Within LAK on r2SCAN geometries, InP (F-43m) with C on 6.25% of the P sites (1.2×10²¹ cm⁻³) (periodic array of neutral dopants, at the undoped r2SCAN+rVV10 lattice, no spin-orbit coupling) (remark: the same calculation in HSE06 missed its lab check) is found to have an increase in the optical absorption threshold energy of 0.216 eV, a hole optical mass of 0.594 m_e and a bare plasma energy of 1.69 eV.